{"formula": "NbNiRuGa", "sg": "I-4m2", "xc": "r2SCAN", "(ρλ)_max (worst transport axis) [×10⁻¹⁶ Ω m²]": 88.9}
{"formula": "FrK2Ag3Sb2", "sg": "R-3m", "xc": "r2SCAN+rVV10", "E_hull [meV atom⁻¹]": 0.0, "ρ_calc [g/cc]": 5.59, "formation enthalpy with spin-orbit coupling [eV/atom]": -0.408}